Calculated properties

compound & space group & system & functional & remark & result \\
\hline
Sn2TiTe6 & C2/m & - & DFT-LDA & - & DOS within ~0.2 eV of E$_F$ 0.689 states/eV per atom \\
ScTa$_2$ & Fd$\bar{3}$m, no. 227 & - & SCAN & - & DOS within ~0.2 eV of E$_F$ 2.022 states/eV per atom \\
LaPt$_2$Al$_3$ & P6/mmm, no. 191 & - & HSE06 hybrid DFT & - & DOS within ~0.2 eV of E$_F$ 0.380 states/eV per atom \\
CaAgI$_5$Br & P1, no. 1 & in the unit cell of SrAgI$_5$Br & HSE12s & doubtful: the average over energy may be far from the value at the Fermi level itself, and can even change the other way & DOS within ~0.2 eV of E$_F$ 0.611 states/eV per atom \\
RhSn$_2$ & I4/mcm, no. 140 & (001) in-plane biaxial strain of +1% & HISS & - & DOS within ~0.2 eV of E$_F$ 0.269 states/eV per atom; E(ε) − E(0) 3.214 meV atom⁻¹; mean biaxial stress (tension positive) 2.667 GPa \\
ordered InP$_{0.2}$Sb$_{0.8}$ & R3m, no. 160 & +3% biaxial (0001) strain at constant perpendicular cell length & DFT-LDA & - & DOS within ~0.2 eV of E$_F$ 0.072 states/eV per atom \\
MgScIrPt & P4mm & - & HSE06 hybrid DFT & - & DOS within ~0.2 eV of E$_F$ 0.219 states/eV per atom \\
La$_5$Ag & P4/mmm, no. 123 & +3% biaxial (110) strain at constant perpendicular cell length & DFT-LDA & - & DOS within ~0.2 eV of E$_F$ 1.720 states/eV per atom \\